Calculated properties

We ran DFT (r2SCAN) on molybdenum-doped rutile GeO2 (P42/mnm), 4.17% Ge-site substitution, 1.5×10²¹ cm⁻³ (regularly spaced neutral dopants, constrained to the pristine r2SCAN cell, no SO coupling) (remark: not checked against measurements) and found that its theoretical mean energy of the second-lowest majority-spin Mo d gap level relative to the VBM is 2.01 eV, its theoretical bottom of the second-lowest majority-spin Mo d level in the gap (above the valence band edge) is 1.98 eV, its theoretical top of the second-lowest majority-spin Mo d level in the gap (above the valence band edge) is 2.04 eV, its occupation of the second-lowest Mo d gap level in the majority-spin channel is 100 % and its share on Mo of the second-lowest majority-spin Mo d level in the gap is 69 %.

When isolated Sc atom on free-standing monolayer octahedral (1T) PtSe2 with one Pt site vacant is calculated with RPBE on r²SCAN+rVV10 geometries (remark: not checked against measurements; may not be converged; the atom pulls one of the sheet's from its place; from below, a trap on the path costs more to leave; leaving the opening costs more), the energy barrier for penetration through the sheet from above, measured from the landing site is 3.97 eV and the out-of-plane diffusion barrier across the sheet from the bottom side, from the landing site is 0.14 eV.

We ran LAK on r²SCAN geometries on an O atom (bonded to 1 In and 2 Ga; 2.60 Å from the defect) at an O vacancy with one H 2.1 Å away (charge -1; as H on metal; the missing O was bonded to 1 In and 2 Ga; the metals nearest to the vacant site are Ga at 1.6 Å, Ga at 1.6 Å, In at 2.3 Å, Ga at 3.5 Å and Ga at 3.8 Å) in a-In–Ga–Zn–O with cation ratio In:Ga:Zn = 2:3:1 (remark: such values missed their lab check; a learned potential made the glass; metals trap two of the electrons, and in HSE06 such forms are almost never as stable as charge +1) and found that its nuclear quadrupole coupling constant C_Q of ¹⁷O is 4.51 MHz.

We ran r²SCAN ΔSCF on silicon-site aluminum complexed with a missing carbon atom (Al_Si–v_C) in 4H-silicon carbide (P63mc) (4H polytype, charge -1, on the C site with 4 Si at 1.88 to 1.90 Å and the Si site with 4 C at 1.88 to 1.89 Å, atom: Al with 3 C at 1.97 to 2.04 Å, part of the defect) (remark: such values missed their lab check, which had only other elements; the ground state's spin is unsure) and found that its Al 2p core-level shift with respect to Al_Si in the -1 charge state is 0.64 eV, its initial-state Al 2p binding-energy shift with respect to the Al_Si defect with charge -1 is 0.96 eV and its final-state screening term in ΔEB(Al 2p) relative to Al_Si(q = -1) is -0.32 eV.

We ran DD-PBE0 on r²SCAN geometries on an excess Mo atom in BPSG with B:P:Si = 3:2:14 (most stable site in each amorphous cell, cell-averaged) (remark: not checked against measurements; the glass is a bond-switching model; this method may prefer other sites) and found that its (2+/+) double donor level above the valence band is 5.71 eV.

We ran harmonic transition-state theory on r²SCAN+rVV10//rev-vdW-DF2 on SiH2Cl2* → SiH2Cl* + Cl* on Ni-precovered, Si-terminated NiSi2(111) (15.6 Ni/nm²) (in-plane cell area 1.15 nm²) (remark: the same calculation in rev-vdW-DF2 missed its lab check on clean surfaces' barriers) and found that its log10 of the reverse rate constant in s⁻¹ at 300 °C, per site at unit coverages is 8.8 and its log10 of the reactive sticking coefficient at 300 °C is 0.0.

When a surface Rh atom (bonded to 9 Rh, and to Al of the adsorbate; level with the adsorbate-free surface's top heavy atom) beside the adsorbed product of the step AlMe3 → AlMe2* + Me* on pristine Rh(111) (adsorption density 1.01 nm⁻²) is calculated with r²SCAN ΔSCF on r²SCAN+rVV10 geometries (remark: its lab check passed, but had no case like this; the product may have lower forms), the Rh 3d5/2 binding energy (referenced to the Fermi level, calibrated to one measured line) is 306.88 eV, the Rh 3d5/2 core-level shift with respect to the substrate line is -0.34 eV, the Rh 3d5/2 initial-state shift vs. the substrate line is -0.52 eV and the final-state (screening) contribution to the Rh 3d5/2 binding energy shift from the substrate line is 0.18 eV.

When the S primary knock-on atom (PKA) in WS2 (tungsten disulfide) (2H stacking, 3 W nearest neighbours, 0 K, 168-atom cell with r2SCAN+rVV10 lattice parameters, initial velocity roughly 3° from [11-20], at 47° to a bond, line of flight passing 0.2 Å from the S atom 3.2 Å ahead) is calculated with r²SCAN molecular dynamics, the largest single-atom E_kin excluding the struck atom, following a recoil of 22.6 eV is 6.6 eV and the largest single-atom E_kin excluding the struck atom, following a recoil of 24.8 eV is 8.2 eV.

We ran HSE06 (relaxed in HSE06) on F on O's site in amorphous In-Zn oxide (In:Zn = 1:3) (at an O site originally bonded to Zn at 1.96 Å, Zn at 1.96 Å, Zn at 2.00 Å, Zn at 2.05 Å) (remark: a learned potential made the glass; not checked against measurements; one site in one model) and found that its Fermi level, counted upwards from the conduction band minimum, at which the ion takes two electrons and parts into a neutral O vacancy and a distant ion (charge +1) is 1.00 eV.

When an O atom (bonded to 2 Si at 1.63 Å with an angle of 144°; 3.1 Å from the defect's centre; 1.0 Å into the Si from the interface) at a Si dangling bond (backed by three Si, a model of the Pb1 centre) with B in place of the Si (charge -1; spin moment 1 μB; 1.0 Å into the Si from the interface) in a stack of SiO2/Si(001) interface is calculated with r²SCAN ΔSCF on HSE06 geometries (remark: atoms' shifts narrowly missed their lab check; one small model of the interface; the mean of any spin-split line; includes this model's interface dipole), the O 1s chemical shift from the average binding energy in the bulk-like region of the amorphous SiO2 in the absence of the defect is -2.26 eV.

When the transition state for O diffusion into Al/Ni-terminated NiAl(110) (adsorbed O at 5.7 nm⁻² (4/cell), least-bound atom only, rest left on the surface, connecting its best site in the top 2.15 Å with its best site 2.15–4.3 Å into the slab) is calculated with rev-vdW-DF2, the height of O relative to the top atomic plane of the clean surface is -1.92 angstrom, the shortest O–Ni distance is 1.91 angstrom, the shortest O–Al distance is 1.97 angstrom, the nearest-neighbor O–O distance between this atom and the rest of the layer is 3.24 angstrom and the partial charge on O from Bader analysis is -1.62 e.

When oxygen-site tellurium (Te_O) in bixbyite indium oxide (Ia-3) (charge +1, spin 1/2, about C1 symmetry, nucleus: Te with 1 O at 2.25 Å and 4 In at 2.55 to 3.06 Å, part of the defect and with the most spin) is calculated with DD-PBE0 on HSE06 geometries (remark: this charge is never the stable one; the isotropic part lacks core polarization), the isotropic hyperfine constant a_iso of tellurium-125 is -1681 MHz and the anisotropic ¹²⁵Te hyperfine constant b (A∥ = a + 2b) is -401 MHz.